| Crystal | Symmetry | Case | Method | Remark | Volume per atom [Å³ per atom] |
|---|---|---|---|---|---|
| trigonal Ga5In3N7As | P3m1 | - | r²SCAN+rVV10 | - | 14 |
| V3Ta5 | P4/mmm | +2% biaxial strain in the (001) plane | PET-OMat-S (machine-learned potential) | - | 17 |
| orthorhombic AlSeCl | Pmmn | - | rev-vdW-DF2 | - | 22 |
| B2NAs | P3m1 | - | GFN1-xTB (tight binding) | doubtful: it relaxed to a cell whose proportions differ from the given one's by over 8% | 12 |